First-principles data

- rock-salt KCl in Fm-3m, (110) surface, 11.0 Å film: r2SCAN meta-GGA mean nearest-neighbour (NN) spacing 3.087 Å, film thickness measured between the outermost atomic centers 8.815 Å, shortest interatomic distance d_min 3.062 Å
- monoclinic MoTiN2O2(001) slab in C2/m, #12, 6.3 Å film: DFT (PBEsol) electron affinity χ 5.0 eV
- monoclinic ordered Ge0.4Si0.6 in C2/m, #12, neutral Ge monovacancy (V_Ge) (next to 1 Ge and 3 Si), 30-atom cell: DFT-LDA total spin magnetic moment of the cell 0.002 μB, largest single-site spin moment (m_max) 0.000 μB
- monoclinic SnSi4GeC6 in Cm, #8: PET-OMAD-S (machine-learned potential) E_f 0.1 eV per atom
- Ti2NBr in P-6m2, under -1% of biaxial strain in the (0001) plane (on the ordered crystal's own axes): r2SCAN meta-GGA DOS within ~0.4 eV of EF 0.504 states/eV per atom
- Al2PSb in P-4m2, Sn substituting for Sb, 1 in 8: DFT (PBE) (remark: doubtful) total spin magnetic moment of the cell 0.245 μB, largest single-site spin moment (m_max) 0.028 μB
- rhombohedral elemental antimony in R-3m, #166, substitutional Ge atom (Ge_Sb), 6.25% Ge: DFT (PBE) a-axis length 4.315 Å, c-axis length 11.59 Å, average bond length at the dopant site (3 nearest neighbors) 2.807 Å, ΔV/V (per-atom volumes) -1.998 %
- MnP-type ruthenium monophosphide(100) slab, 8.2 Å film: r2SCAN meta-GGA electron work function 5.0 eV
- Y2ZnS4 in Fd-3m, neutral Y-on-Zn antisite, 28-atom cell, from the pure elements: MACE-MPA-0 (machine-learned potential) formation energy E_f -2.4 eV
- trigonal Al2InAs3 in P3m1, #156, Sn dopant on an Al site (Sn_Al) (site 1 of 2), under -1% of biaxial strain in the (0001) plane ({111} on the underlying cubic axes), 1 in 8: LAK (remark: doubtful: it includes the strain energy of another functional's geometry) substitution energy E_sub 2.2 eV
- Ta3B2, (100)-cut slab, about 9 Å thick: DFT (PBE) a-axis length 3.300 Å, unit cell dimension b 6.206 Å, mean nearest-neighbour (NN) spacing 2.172 Å, vertical distance between the top and bottom atoms 8.070 Å
- ilmenite-type magnesium metasilicate(10-11) slab, 8.0 Å film: PBE+D3 electron affinity χ 2.4 eV
- ilmenite-type magnesium metastannate(11-20) slab, 10.5 Å film: PBE+D3 (remark: doubtful: it includes the strain energy of another functional's geometry) γ_surf 1.9 J/m^2
- InS in R3m, sheet, 1 layer: DFT-LDA cleaving energy 0.3 J/m^2
- orthorhombic NiCoGe2 in Pmc21, #26: DFT (PBE) E_f -0.3 eV per atom
- tetragonal Pt3Ni3Zr4Hf2Ge6 in P-4m2, #115: PET-OMat-S (machine-learned potential) E_f -0.9 eV per atom